At the r2SCAN+D3(BJ) level, NbSSe3Te2Zr2 (No. 8) shows an atomic volume of 26.0 Å^3/atom.
According to DFT (PBEsol), IrNb4Ti5 (No. 123) has an average DOS within approximately ±0.2 eV of the Fermi level of 1.489 states/eV per atom.
At the BEEF-vdW level, NiCu2Al4 (Cmmm) shows a bulk modulus B0 of 117 GPa.
At the HSE06 hybrid DFT level, O8PbSrZr3 (No. 8) (remark: doubtful) shows a hole eff. mass (directional harmonic avg.) of 1.426 mₑ.
According to r2SCAN meta-GGA, Ni5Ru4 (No. 139) (on the lattice of Fe4Ni5) has a bulk modulus B0 of 361 GPa.
According to TPSSh, ordered Ga0.75Al0.25Se0.75S0.25 (No. 156) has a computed Eg^dir of 2.046 eV and a median photon energy of the optical transitions of 5.868 eV.
According to r2SCAN+D3(BJ), Hf2VS6 (R-3) (+1.5% biaxial strain in the (0001) plane) has a magnetic moment of 0.11 μB per atom.
According to PBE0, B3N2P (No. 42) (at 2 GPa) has a computed Eg^dir of 2.040 eV and a median photon energy of the optical transitions of 7.110 eV.
At the HSE06 hybrid DFT level, Pt2Ni2GeSi (P4mm) shows an atomic volume of 13.0 Å^3/atom.
At the HSE06 hybrid DFT level, Co4EuSb3 (No. 123) shows an average DOS within approximately ±0.2 eV of the Fermi level of 0.263 states/eV per atom, a spin polarization near EF of 12.13 % and a max. atomic spin moment ms of 7.011 μ_B.
At the r2SCAN meta-GGA level, Bi8Te3 (No. 166) (at 6 GPa) shows an atomic volume of 31.7 Å^3/atom.
According to TM, PtZrSnSe6 (P312) has an average electron effective mass of 0.72 mₑ.